| crystal | case | theory | remark | mean tilt of the tails from the surface normal [degrees] |
|---|---|---|---|---|
| bare Ir(111) substrate | ordered monolayer of the phosphonic acid C12H27O3P (R-PO(OH)2 → RPO3* + H2, R = dodecyl), packing density 4.49 molecules/nm², 2 per supercell | rev-vdW-DF2 | this kind of calculation missed its lab check; such tilts were far too large | 39.5 |
| bare Rh(111) | ordered monolayer of the phosphonic acid C6H6F9O3P (R-PO(OH)2 → RPO3H* + ½ H2, R = 1H,1H,2H,2H-perfluorohexyl), 3.22 molecules per nm², 2 per cell | rev-vdW-DF2 | this kind of calculation missed its lab check; such tilts were far too large | 45 |
| bare Cu(100) substrate | ordered monolayer of the alcohol C4H10O (R-OH → RO* + ½ H2, R = butyl), packing density 4.51 molecules/nm², 2 per supercell | rev-vdW-DF2 | this kind of calculation missed its lab check; such tilts were far too large | 42 |
| OH-terminated 4H-SiC(0001), one OH per outermost Si atom | ordered monolayer of the silanetriol C6H8O3Si (O-H* + R-Si(OH)3 → O-Si(OH)2R* + H2O, R = phenyl), packing density 4.88 molecules/nm², 2 per supercell | rev-vdW-DF2 | this kind of calculation missed its lab check; on the hexagonally stacked one of this polytype's two terraces; such tilts were far too large; the silanes aren't cross-linked | 17 |
| bare tetragonal SrTiO3(001), SrO-ended | ordered monolayer of the carboxylic acid C11H5F17O2 (R-COOH → RCOO* + H*, R = 1H,1H,2H,2H-perfluorodecyl, H* on a surface anion), packing density 2.2 molecules/nm², 2 per supercell | rev-vdW-DF2 | this kind of calculation missed its lab check; such tilts were far too large | 58 |
| unmodified ZrO2(001) in the monoclinic phase | ordered monolayer of the carboxylic acid C13H26O2 (R-COOH → RCOO* + H*, R = dodecyl, H* on a surface anion), packing density 2.48 molecules/nm², 2 per supercell | rev-vdW-DF2 | this kind of calculation missed its lab check; such tilts were far too large; includes a rearrangement of the surface | 63 |
| adsorbate-free rutile-type GeO2(110) | ordered monolayer of the sulfonic acid C12H26O3S (R-SO3H → RSO3* + H*, R = dodecyl, H* on a surface anion), packing density 3.74 molecules/nm², 2 per supercell | rev-vdW-DF2 | this kind of calculation missed its lab check; sensitive to the slab's thickness; such tilts were far too large | 49 |
| adsorbate-free rutile-type TiO2(110) | ordered monolayer of the amine C10H6F17N (R-NH2 → RNH2*, R = 1H,1H,2H,2H-perfluorodecyl), packing density 2.09 molecules/nm², 2 per supercell | rev-vdW-DF2 | this kind of calculation missed its lab check; sensitive to the slab's thickness; such tilts were far too large | 58.5 |
| alpha-phase Al2O3 with a clean exposed (1-102) plane | ordered monolayer of the alcohol C12H26O (R-OH → RO* + H*, R = dodecyl, H* on a surface anion), packing density 2.74 molecules/nm², 2 per supercell | rev-vdW-DF2 | this kind of calculation missed its lab check; such tilts were far too large | 61.5 |
| bare CoSi2(111), ending in a Si-Co-Si trilayer | ordered monolayer of the phosphonic acid C18H39O3P (R-PO(OH)2 → RPO3H* + ½ H2, R = octadecyl), 4.1 molecules per nm², 2 per cell | rev-vdW-DF2 | this kind of calculation missed its lab check; such tilts were far too large; a proton has passed between the heads, so the equation gives their average form; includes a rearrangement of the surface | 44 |
| bare Al(111) substrate | ordered monolayer of the phosphonic acid C18H39O3P (R-PO(OH)2 → RPO3H* + ½ H2, R = octadecyl), packing density 4.15 molecules/nm², 2 per supercell | rev-vdW-DF2 | this kind of calculation missed its lab check; such tilts were far too large | 46 |
| bare Nb(110) substrate | ordered monolayer of the thiol C12H26S (R-SH → RS* + ½ H2, R = dodecyl), packing density 5.21 molecules/nm², 2 per supercell | rev-vdW-DF2 | this kind of calculation missed its lab check; such tilts were far too large | 25 |